Task: estimate the GFN1-xTB (tight binding) result for As_{Si} in Ge₇Si (R3) (1 in every 4 substituted).
Answer: density of states within about 0.4 eV of the Fermi level 0.245 states/eV per atom

Q: What does PBE give for Ti4Co7Ge6 (Im-3m) (remark: doubtful: the average over energy may be far from the value at the Fermi level itself, and can even change the other way)?
A: The density of states within about 0.4 eV of the Fermi level is 0.692 states/eV per atom.

Task: estimate the PBE result for neutral Vac_{B} (site 1 of 2) in vanadium rhenium boride VReB₄ (P6̄m2) (supercell of 24 atoms).
Answer: density of states within about 0.4 eV of the Fermi level 0.356 states/eV per atom

Task: estimate the rSCAN result for LaPd₅ intermetallic (P6/mmm).
Answer: density of states within about 0.4 eV of the Fermi level 0.694 states/eV per atom

Task: estimate the revPBE result for Zn substituting for Al in TiNbAlC (P-3m1) (25% Zn).
Answer: density of states within about 0.4 eV of the Fermi level 0.410 states/eV per atom

Q: What does LDA give for Al substituting for Sn in Au5Sn (R32) (1 in 4) (remark: doubtful)?
A: The density of states within about 0.4 eV of the Fermi level is 0.289 states/eV per atom.

Q: What does AM05 give for Hf₄ZrTi₂IrSi₈ (Pm)?
A: The density of states within about 0.4 eV of the Fermi level is 0.441 states/eV per atom.

Task: estimate the PBEsol result for Ga_{Al} (site 2 of 5) in CuAl₇ intermetallic (P2/m) (1 in every 28 substituted).
Answer: density of states within about 0.4 eV of the Fermi level 0.386 states/eV per atom

Task: estimate the PBE result for the magnesium indium antimonide Mg₄InSb (R3̄m).
Answer: density of states within about 0.4 eV of the Fermi level 0.208 states/eV per atom

Task: estimate the PBE result for neutral V_{Al} (site 3 of 5) in NbWAl₁₀ intermetallic (P312) (supercell of 36 atoms) (remark: doubtful).
Answer: density of states within about 0.4 eV of the Fermi level 0.342 states/eV per atom

Q: What does PBEsol give for Bi_{Sb} in hafnium nickel antimonide Hf₆NiSb₂ (P6̄2m) (doped with 16.7% bismuth)?
A: The density of states within about 0.4 eV of the Fermi level is 0.624 states/eV per atom.

Task: estimate the LDA result for Co_{Ni} in fluorite-type nickel disilicide (1 in every 8 substituted).
Answer: density of states within about 0.4 eV of the Fermi level 0.236 states/eV per atom

Q: What does LDA give for As_{Ge} (site 2 of 4) in SnSi₃Ge₄ (P3m1) (1 in every 16 substituted)?
A: The density of states within about 0.4 eV of the Fermi level is 0.140 states/eV per atom.

Q: What does PBEsol give for C substituting for N (site 2 of 4) in Hf3Nb5N8 (Pmm2) (1 in 16)?
A: The density of states within about 0.4 eV of the Fermi level is 0.325 states/eV per atom.

Task: estimate the SCAN result for neutral V_{Pd} in palladium chromium oxide PdCrO₂ (R3̄m) (supercell of 28 atoms) (remark: not the ground state).
Answer: density of states within about 0.4 eV of the Fermi level 0.261 states/eV per atom, spin polarisation near the Fermi level 45.60 %, net spin moment of the cell 20.11 μB and largest spin moment on one atom 2.835 μB

Task: estimate the vdW-DF-C09 result for N substituting for C (site 2 of 3) in Ta3NbC3 (R3m) (1 in 12).
Answer: density of states within about 0.4 eV of the Fermi level 0.315 states/eV per atom